At the HSE06 on r2SCAN geometries level, an O atom (bonded to 2 In and 1 Ga; 3.62 Å from the defect) at an O vacancy (charge +2; the missing O was bonded to 3 In; nearest metals In at 2.2 Å, In at 2.3 Å, In at 2.6 Å, Ga at 3.3 Å and Zn at 3.7 Å) in reduced-density amorphous InGaZnO4 (ρ = 4.75 g cm⁻³) (remark: such values missed their lab check; a learned potential made the glass; includes a lasting rearrangement of the glass) shows a ¹⁷O quadrupolar coupling constant C_Q of 5.55 MHz.
According to PBEsol on r2SCAN geometries, V solute atom at an Ru lattice site near the I1 SF on (0001) of Ru in No. 194 (remark: not checked against measurements; the reference site may not be converged) has an E_seg at the site nearest the fault plane, negative for binding of -0.020 eV and a minimum segregation energy among sites near the fault, negative if attractive of -0.025 eV.